DFT results

Te (Pm-3m), (001) surface, 16.0 Å film
functional: r2SCAN
WF: 4.74 eV
expt.: Te (A8, P3121): work function = 4.76 eV (photoelectric)

Zn2PBr, P-site Se (Se_P) in a sheet, 25% Se
functional: r2SCAN
remark: doubtful
WF: 2.57 eV